First-principles data

PBEsol gives Ga4PNSb2 (Pmm2, orthorhombic) an enthalpy of formation of -0.02 eV atom⁻¹.